At the strained cells' levels (r2SCAN, without spin-orbit coupling) level, CdMgTeSe (R3m) shows a holes' deformation potential of 2.5 eV.

At the HSE06 level, Ba5Sb2O2 (Cc) shows a calculated band gap of 1.6 eV.

At the r2SCAN level, a (0 0 1) slab of mullite-type Al$_2$Ga$_2$Bi$_2$O$_9$ shows a surface energy of 0.9 J/m2.

At the r2SCAN+rVV10 level, MnScGe (P-62m) shows a volume of 17 Å³/atom.

At the HSE06, on the structure from r2SCAN level, monoclinic AlNbO4 (C2/m) shows an electronic permittivity in HSE06 of 3.72.

At the r2SCAN level, Ru$_2$Mo (C2/m) shows a bulk modulus of 306 GPa.

At the r2SCAN+rVV10, without spin-orbit coupling, averaged at 300 K level, InPrBa$_2$Se$_5$ (Cmc2$_1$) shows a mean hole mass of 0.89 mₑ.

According to r2SCAN, SnTl$_2$Te$_3$ (Pnma) has a formation energy of -0.3 eV/atom.